DFT results

r2SCAN meta-GGA run on GaMnMo2N (P4/mmm) finished: σ_abs/V for a small spherical nanoparticle in water at λ = 400–700 nm = 14 μm²/μm³, σ_abs/V for a small spherical nanoparticle in water at λ = 700–1350 nm = 4.5 μm²/μm³
r2SCAN meta-GGA run on cuprostibite (dicopper antimonide) finished: σ_abs/V for a small spherical nanoparticle in water at λ = 400–700 nm = 14 μm²/μm³, σ_abs/V for a small spherical nanoparticle in water at λ = 700–1350 nm = 6.0 μm²/μm³
r2SCAN meta-GGA run on CdDy2Ge2 (P4/mbm) finished: σ_abs/V for a small spherical nanoparticle in water at λ = 400–700 nm = 11 μm²/μm³, σ_abs/V for a small spherical nanoparticle in water at λ = 700–1350 nm = 4.9 μm²/μm³
r2SCAN meta-GGA run on BaCuGe2Pd (I-4m2) finished: σ_abs/V for a small spherical nanoparticle in water at λ = 400–700 nm = 26 μm²/μm³, σ_abs/V for a small spherical nanoparticle in water at λ = 700–1350 nm = 8.6 μm²/μm³
r2SCAN meta-GGA run on AlZn2Zr2 (P4/mbm) finished: σ_abs/V for a small spherical nanoparticle in water at λ = 400–700 nm = 16 μm²/μm³, σ_abs/V for a small spherical nanoparticle in water at λ = 700–1350 nm = 4.4 μm²/μm³
r2SCAN meta-GGA run on Ag3Ca4Zn (Pmm2) finished: σ_abs/V for a small spherical nanoparticle in water at λ = 400–700 nm = 40 μm²/μm³, σ_abs/V for a small spherical nanoparticle in water at λ = 700–1350 nm = 4.9 μm²/μm³
r2SCAN meta-GGA run on In3Mg8Sn2 (Cmmm) finished: σ_abs/V for a small spherical nanoparticle in water at λ = 400–700 nm = 8.0 μm²/μm³, σ_abs/V for a small spherical nanoparticle in water at λ = 700–1350 nm = 3.5 μm²/μm³
r2SCAN meta-GGA run on Al3Co5 (Cmmm) finished: σ_abs/V for a small spherical nanoparticle in water at λ = 400–700 nm = 20 μm²/μm³, σ_abs/V for a small spherical nanoparticle in water at λ = 700–1350 nm = 5.0 μm²/μm³
r2SCAN meta-GGA run on Ba5FGe3 (I4/mcm) finished: σ_abs/V for a small spherical nanoparticle in water at λ = 400–700 nm = 19 μm²/μm³, σ_abs/V for a small spherical nanoparticle in water at λ = 700–1350 nm = 2.9 μm²/μm³
r2SCAN meta-GGA run on BaLaMg2In2 (P-3m1) finished: σ_abs/V for a small spherical nanoparticle in water at λ = 400–700 nm = 19 μm²/μm³, σ_abs/V for a small spherical nanoparticle in water at λ = 700–1350 nm = 5.3 μm²/μm³
r2SCAN meta-GGA run on LaPd2PtSi (P4mm) finished: σ_abs/V for a small spherical nanoparticle in water at λ = 400–700 nm = 18 μm²/μm³, σ_abs/V for a small spherical nanoparticle in water at λ = 700–1350 nm = 5.6 μm²/μm³
r2SCAN meta-GGA run on AuGa2Ti (P4/mmm) finished: σ_abs/V for a small spherical nanoparticle in water at λ = 400–700 nm = 12 μm²/μm³, σ_abs/V for a small spherical nanoparticle in water at λ = 700–1350 nm = 5.7 μm²/μm³
r2SCAN meta-GGA run on Al2Ni3Y (P6/mmm) finished: σ_abs/V for a small spherical nanoparticle in water at λ = 400–700 nm = 21 μm²/μm³, σ_abs/V for a small spherical nanoparticle in water at λ = 700–1350 nm = 4.5 μm²/μm³
r2SCAN meta-GGA run on AuNi2Pd3 (P4/mmm) finished: σ_abs/V for a small spherical nanoparticle in water at λ = 400–700 nm = 17 μm²/μm³, σ_abs/V for a small spherical nanoparticle in water at λ = 700–1350 nm = 3.8 μm²/μm³
r2SCAN meta-GGA run on Zr2Nb (C2/m) finished: σ_abs/V for a small spherical nanoparticle in water at λ = 400–700 nm = 14 μm²/μm³, σ_abs/V for a small spherical nanoparticle in water at λ = 700–1350 nm = 3.9 μm²/μm³
r2SCAN meta-GGA run on BaMg2NiIn (P4/mmm) finished: σ_abs/V for a small spherical nanoparticle in water at λ = 400–700 nm = 14 μm²/μm³, σ_abs/V for a small spherical nanoparticle in water at λ = 700–1350 nm = 5.4 μm²/μm³